Calculated properties

Task: estimate the PET-OMat-S (machine-learned potential) result for FeB in Pnma.
Answer: ΔHf -0.37 eV/atom
In experiments on it, the formation enthalpy is -71.1 kJ/mol (orthorhombic, 298.15 K).

Task: estimate the DFT-PBEsol result for Fe1 Ni1 Te2 in P3̄m1 (under biaxial strain of -3% in the (101̄0) plane).
Answer: cell volume per atom 16.5 Å³/atom